Simulation summary

According to r²SCAN, the (101) surface plane of Al$_2$LiPN$_4$ in I$\bar{4}$2m, No. 121 (same facet, different termination) has a surface energy of 2.3 J/m².